DFT results

Crystal & Symmetry & System & Functional & Result \\
\hline
Ta3RhCo8 & P2/m, monoclinic & Sc replacing Ta (next to 12 Co), 1 of 6 replaced & r2SCAN meta-GGA & lattice constant a 5.152 Å; lattice constant b 3.640 Å; lattice constant c 8.130 Å; mean distance from the doped site to its 12 nearest neighbours 2.588 Å; change in volume per atom 0.509 % \\
V3Cu2 & I4/mmm & - & r2SCAN meta-GGA & lattice constant a 3.011 Å; lattice constant c 13.83 Å \\
Ti2C & I41/amd, tetragonal & P replacing C, 1 of 8 replaced & r2SCAN meta-GGA & lattice constant a 6.151 Å; lattice constant c 8.797 Å; mean distance from the doped site to its 6 nearest neighbours 2.322 Å; change in volume per atom 3.899 % \\
β-CuCNS & P63mc, hexagonal & Ta replacing Cu, 1 of 8 replaced & r2SCAN meta-GGA & lattice constant a 3.764 Å; lattice constant c 11.09 Å; mean distance from the doped site to its nearest neighbour 2.016 Å; change in volume per atom 0.263 % \\
Cr & Pm-3n, cubic & Lu on a lattice site (14-fold site), 12.5% Lu doping & r2SCAN meta-GGA & lattice constant a 4.680 Å; mean distance from the doped site to its 14 nearest neighbours 2.742 Å \\
CaTiGeO5 & C2/c, monoclinic & P replacing O (next to 1 Ge), 1 of 20 replaced & r2SCAN meta-GGA & lattice constant a 6.688 Å; lattice constant b 9.033 Å; lattice constant c 7.339 Å; mean distance from the doped site to its nearest neighbour 2.164 Å; change in volume per atom 4.079 % \\
TiNb3 & P4/mmm & Sc substituting for Nb (next to 4 Nb and 4 Ti), 8.33% Sc & r2SCAN meta-GGA & lattice constant a 4.690 Å; lattice constant c 3.279 Å; mean distance from the doped site to its 8 nearest neighbours 2.966 Å; change in volume per atom 1.763 % \\
TaN & P-62m, hexagonal & Bi replacing Ta (6-fold site), 1 of 18 replaced & r2SCAN meta-GGA & lattice constant a 5.252 Å; lattice constant c 2.955 Å; mean distance from the doped site to its 6 nearest neighbours 2.363 Å; change in volume per atom 3.077 % \\
Y4CS3 & I4/mmm, tetragonal & Cl replacing S (site 1 of 2), 1 of 12 replaced & r2SCAN meta-GGA & lattice constant a 5.442 Å; lattice constant c 10.93 Å; mean distance from the doped site to its 6 nearest neighbours 2.908 Å; change in volume per atom 0.200 % \\
zinc-blende GaSb & F-43m & Te substituting for Ga, 1 in 16 & r2SCAN meta-GGA & lattice constant a 6.208 Å; mean distance from the doped site to its 4 nearest neighbours 3.001 Å; change in volume per atom 3.868 % \\
Rb2KAg3Sb2 & R-3m, rhombohedral & Sr replacing K, 1 of 4 replaced & r2SCAN meta-GGA & lattice constant a 6.331 Å; lattice constant c 22.59 Å; mean distance from the doped site to its 18 nearest neighbours 4.097 Å; change in volume per atom -2.467 % \\
Zr7C3N4 & Cm, monoclinic & - & r2SCAN meta-GGA & lattice constant a 5.686 Å; lattice constant b 3.285 Å; lattice constant c 18.84 Å \\